{"compound": "Mn₃Pd", "space_group": "Immm", "method": "r2SCAN meta-GGA", "theoretical density [g cm⁻³]": 7.65, "E_compound − E_competing phases [meV/atom]": 0, "atomization energy per atom [eV/atom]": 3.72, "N(E_F) [per eV per atom]": 0.43}
{"compound": "Mg₃SnP₂Se₂", "space_group": "Pmn2₁", "method": "r2SCAN+rVV10", "theoretical density [g cm⁻³]": 3.32, "E_compound − E_competing phases [meV/atom]": 125, "atomization energy per atom [eV/atom]": 3.49}
{"compound": "Mn₃GaAl₅", "space_group": "P4/nmm", "method": "r2SCAN meta-GGA", "calculated bandgap energy [eV]": 0.00}
{"compound": "GaSi₂Sb", "space_group": "P4̄2m", "method": "r2SCAN+rVV10", "theoretical density [g cm⁻³]": 4.30, "atomization energy per atom [eV/atom]": 3.89}
{"compound": "GdBiO₃", "space_group": "Cc", "method": "r2SCAN meta-GGA", "bulk elastic modulus [GPa]": 109}
{"compound": "ZrTiVMn₂Ni", "space_group": "Cm", "method": "r2SCAN meta-GGA", "calculated bandgap energy [eV]": 0.00}
{"compound": "AlB2-type chromium diboride", "system": "ISPIN = 1", "method": "r2SCAN meta-GGA", "ΔE_f [eV/atom]": -0.22, "measured": "CrB2 (P6/mmm): formation enthalpy = -30 kcal/mol (298 K)"}
{"compound": "TiTaB4", "space_group": "P6/mmm", "system": "(10-13) surface", "method": "r2SCAN meta-GGA", "γ_surf [J/m2]": 2.88}
{"compound": "caesium sulfide (0001) surface", "space_group": "P6₃/mmc", "method": "r2SCAN+rVV10", "γ_surf [J/m2]": 0.13}
{"compound": "MgHfMn₂", "space_group": "P3", "method": "r2SCAN meta-GGA", "magnetic moment per atom [μB per atom]": 0.00}
{"compound": "bonattite (CuSO₄·3H₂O)", "method": "r2SCAN meta-GGA", "theoretical density [g cm⁻³]": 2.69, "E_compound − E_competing phases [meV/atom]": -2, "atomization energy per atom [eV/atom]": 3.85, "measured": "density = 2.66 g/cm³ (monoclinic)"}
{"compound": "BaLa2SnTe2", "space_group": "Cmcm", "method": "r2SCAN meta-GGA", "ΔE_f [eV/atom]": -1.59}
{"compound": "ZnInSbTe", "space_group": "P3m1", "system": "start: HSE06", "method": "G₀W₀@HSE06 with spin-orbit coupling", "class margin from G₀W₀ quasiparticle energies [eV]": 0.33, "signed inversion gap at the G0W0 level (negative when bands are inverted) [eV]": -0.33, "persistent inversion energy in the single-shot GW approximation [eV]": -0.33}
{"compound": "MnRhZrO₅", "space_group": "P2₁/c", "method": "PET-OMat, harmonic, on a structure that the potential relaxed and DFT didn't", "lowest zone-center optical phonon frequency (MLIP, imaginary shown as negative) [cm^-1]": -199, "maximum phonon frequency at Γ from a machine-learned interatomic potential (no NAC) [cm^-1]": 760, "lowest cell-doubling zone-boundary phonon frequency (MLIP, imaginary modes shown as negative) [cm^-1]": -199, "most negative phonon frequency (MLIP, 0 if no imaginary modes) [cm^-1]": -199, "MLIP maximum phonon frequency [cm^-1]": 760}
{"compound": "Zn₂TiMoN₄", "space_group": "P3m1", "method": "r2SCAN meta-GGA", "theoretical density [g cm⁻³]": 6.48, "atomization energy per atom [eV/atom]": 4.71, "N(E_F) [per eV per atom]": 0.259}
{"compound": "Ti₂P₃NO₁₃", "space_group": "Cc", "method": "r2SCAN+U", "ΔE_f [eV/atom]": -2.46}